Calculations on monoclinic Br$_{2}$ClI$_{3}$Rb$_{2}$W (Cm, #8) with mBEEF (remark: doubtful: the cell and its end members may not have kept one structure) yield a Rb$_{2}$WClBr$_{5}$–Rb$_{2}$WClI$_{5}$ mixing energy (I4mm endmembers as reference) of -0.881 meV/atom.